First-principles data

Task: estimate the r2SCAN result for amorphous Hf0.6Nb0.4O2.2 on monolayer MoS2 (remark: a learned potential made the glass; this method failed its lab check).
Answer: insulator density 6.234 g/cm³ and insulator's optical permittivity 3.920

Q: What does r2SCAN+rVV10 give for Pb (001) on SnO2 (101) (rutile structure)?
A: The spacing is 2.06 Å.